First-principles data

Crystal  System  Theory  Remark  Nuclear quadrupole interaction constant C_Q(¹¹⁵In) [MHz]
amorphous InGaZnO4  In atom (bonded to 5 O and 1 H; to 6 O without the defect; 1.86 Å from the defect) at interstitial H (charge -1; as H on metal; nearest metals Zn at 1.7 Å, In at 1.9 Å, Zn at 2.6 Å, Zn at 3.4 Å and Ga at 3.4 Å)  LAK on r2SCAN geometries  such values missed their lab check, which had only other elements; a learned potential made the glass; usually not the lowest form at this charge  200